Calculated properties

Task: estimate the DFT (r2SCAN) result for a Zn atom (bonded to 4 O; 3.65 Å from the defect) at an O vacancy holding one H (charge -1; as H on metal; the missing O was bonded to 2 Ga and 1 Zn; nearest metals Zn at 1.4 Å, Ga at 1.4 Å, Ga at 2.0 Å, Zn at 3.4 Å and Zn at 3.7 Å) in a-InGaZnO4 cooled at a rate of 3 × 10¹² K/s (remark: not checked against measurements; a learned potential made the glass; it may ionize in a larger cell; metals trap two of the electrons, and in HSE06 such forms are almost never as stable as charge +1; without the cell's charged background, about 0.2 eV higher per unit of positive charge; with the core hole its sign may differ).
Answer: initial-state Zn 1s binding-energy shift (relative to its element's mean in the defect-free film) 0.16 eV and initial-state Zn 1s binding-energy shift (relative to the same atom without the defect) 0.17 eV